Calculated properties

Q: What does DFT-PBEsol give for Cu replacing Cd (Cu_Cd) (next to 1 S and 3 Se) in Cd2SSe (P3m1) (1 in 18)?
A: The substitution energy is 1.36 eV.

Q: What does PET-MAD-S 1.6 (machine-learned potential) give for In3Ga3Sb5As (Cm)?
A: The bulk modulus is 46 GPa.

Task: estimate the DFT-PBEsol result for AlB2-type LuB2.
Answer: density of states within about 0.2 eV of the Fermi level 0.288 states/eV per atom and mean Fermi velocity 6.920 10⁵ m/s

Q: What does DFT (LDA) give for a neutral P interstitial in cristobalite-type BPO4 (I-4) (30-atom cell, from the pure elements) (remark: doubtful: it includes the strain energy of another functional's geometry)?
A: The formation energy is 4.83 eV.